## a-InGaZnO₄, In atom (with a share of the trapped electrons; neighbours O at 2.19 and 2.36 Å; nearest metal Zn at 3.13 Å; 3.46 Å from the defect) at interstitial H (charge -1; as a hydroxyl; nearest metals Zn at 2.4 Å, Ga at 2.7 Å, In at 2.8 Å, In at 2.9 Å and Zn at 3.3 Å)
r2SCAN meta-GGA results
remark: a learned potential made the glass; metals trap two of the electrons, and in HSE06 such forms are almost never as stable as charge +1; includes a lasting rearrangement of the glass
defect-induced increase in the s-electron population of the atom's sphere: 0.36